Calculated properties

According to rev-vdW-DF2, SiF3N(CH3)2 adsorbed on the Si-terminated Mo5Si3(110) surface has a carbon–nitrogen bond length in the adsorbate of 1.46 Å, a nitrogen–silicon bond length in the adsorbate of 1.68 Å and a silicon–fluorine bond length in the adsorbate of 1.59 Å.